At the r²SCAN level, MoTiCu6Se8 (#111) shows a nearest-neighbour Cu–Se distance of 2.40 Å, a nearest-neighbour Mo–Se distance of 2.40 Å and a nearest-neighbour Ti–Se distance of 2.43 Å.